We ran PBE+D3(BJ) on tetragonal Cs2CdCl2F2 (space group I4/mmm, no. 139) (remark: doubtful: the cell and its end members may not have kept one structure) and found that its alloy formation enthalpy from the I4/mmm parent compounds Cs2CdCl4 and Cs2CdF4 is 95.96 meV/atom.